Calculated properties

According to r²SCAN, CaTi2Ir3 in P4/mmm has a mean atomic volume of 16.5 Å3/atom.
At the r²SCAN+SOC level, La2AsTe in P4/mmm shows an enthalpy of formation of -1.83 eV atom⁻¹.
At the HSE06 level, Ga1 Rh1 Zr4 in I422 shows a DOS near EF (about ±0.2 eV) of 0.591 states/eV per atom.
At the PET-OMat-S (machine-learned potential) level, Ge1 Ti1 Zr1 in I4/mmm (remark: without LO-TO splitting) shows a highest optical phonon frequency at Γ of 300 cm^-1.
According to r²SCAN+SOC, C5 Si3 Ti1 W1 in P3m1 has a DOS near EF (about ±0.4 eV) of 0.283 states/eV per atom.
According to PBEsol, the (0001) facet of Ag2 S2 Sr1 in P-3m1 (thickness t = 20.7 Å) has an EA of 4.05 eV.
At the BEEF-vdW level, Mo substituting for Cr in HfZrCr4 in F-43m (1 in 16) shows a substitution energy of -0.03 eV.
At the HSE12 level, Ag1 Cu1 Zn2 in Imma shows a DOS near EF (about ±0.4 eV) of 0.211 states/eV per atom.
According to rVV10, Sb substituting for Hf (site 2 of 2) in Hf2TaSnS8 in P3m1 (1 in 8) has a substitution energy of 4.71 eV.
According to HSE06, the (10-10) facet of Hg1 La1 Pd1 in P-62m (thickness t = 20.0 Å) has a workfunction of 3.12 eV.
According to WC, the (110) facet of Hf1 Mg3 Pd4 in P4/mmm (thickness t = 11.5 Å) has a DOS near EF (about ±0.2 eV) of 0.462 states/eV per atom.
At the optB88-vdW level, Ag2 Si1 Te3 in P2_1/c (remark: doubtful: it includes the strain energy of another functional's geometry) shows an enthalpy of formation of 0.02 eV atom⁻¹.